First-principles data

compound & space group & case & functional & remark & result \\
\hline
Sc5Pt2Te2 & Cmce & - & DFT (r2SCAN) & - & Sc 3d partial density of states at the Fermi level per eV per Sc atom 0.81; Pt 5d partial density of states at the Fermi level per eV per Pt atom 0.098; Te 5s partial density of states at the Fermi level per eV per Te atom 0.011; Te 5p partial density of states at the Fermi level per eV per Te atom 0.10 \\
tetragonal Hf₂Pt₂InSb & I4̄2d & - & r2SCAN shifted to the HSE06 gap & - & n_∞ 3.90; high-frequency dielectric constant 15.2; 589 nm refractive index 5.22; optical anisotropy Δn in the long-wavelength limit 0.019; Δn at 589 nm 0.203; absorption threshold for vertical transitions at α = 1 μm⁻¹ 1.58 eV \\
MgBeSn2As4 & I-4 & 119Sn Mössbauer spectrum & r2SCAN+rVV10 & - & average Mössbauer isomer shift (IS) referenced to CaSnO₃ or SnO₂ 1.77 mm/s \\
tetragonal Cs₂PdF₄ & P4/mmm & - & r2SCAN + spin-orbit coupling & - & VB spin splitting 0.00 meV; spin-splitting coefficient α_VB 0.00 eV Å; CB spin splitting 0.00 meV; conduction-band spin-splitting constant α 0.00 eV Å \\
monoclinic Co₂SiP & P2₁/c & - & DFT (r2SCAN) & - & Re(ε) at 633 nm 9.6; imaginary relative permittivity (2nk) at 633 nm 23 \\
triclinic C₂₈H₂₈CdCl₂N₈ & P1̄ & - & r2SCAN+rVV10 & - & second-order elastic constant C24 0.7 GPa; second-order elastic constant C25 -1.0 GPa; second-order elastic constant C26 -0.2 GPa; second-order elastic constant C34 -3.3 GPa; second-order elastic constant C35 -1.5 GPa; second-order elastic constant C36 -2.4 GPa \\
hexagonal BaPdSb & P6₃/mmc & - & r2SCAN+rVV10 & - & R at λ = 450 nm 36 %; R at λ = 550 nm 48 %; R at λ = 633 nm 50 %; R at λ = 650 nm 49 % \\
Pd5Au2Sn & I4/mmm & - & DFT (r2SCAN) & - & average Bader volume of Pd 15.7 Å^3; average Bader volume of Au 17.6 Å^3; average Bader volume of Sn 15.2 Å^3 \\
TbCu(SO4)(OH)3 & Pnma & - & DFT (r2SCAN) & 4f levels left out & E_hull 2 meV per atom; density ρ 4.46 g/cc; total magnetic moment μ_tot excluding 4f electrons 1 μB per formula unit \\
alpha-MnBi & - & - & DFT (r2SCAN) & - & interband contribution to ε_2 at 3 eV 10; interband contribution to ε_2 at 5 eV 8.1 \\
orthorhombic BiInTe & Pnma & - & GW (G₀W₀@r2SCAN) & - & theoretical smallest direct band-gap energy E_g,dir 1.04 eV; VBM quasiparticle weight Z 0.77; quasiparticle residue at the bottom of the conduction band 0.78; theoretical SOC-corrected band gap 0.51 eV; theoretical SOC-corrected minimum direct gap 0.54 eV \\
cubic Sr₂TiIrO₆ & Fm3̄m & - & DFT (r2SCAN) & - & ω_p 2.38 eV; Fermi-surface rms average of v_F 3.21 ×10⁵ m/s; bulk resistivity × electron mean free path 28.8 ×10⁻¹⁶ Ω m²; current spin polarisation P -100 % \\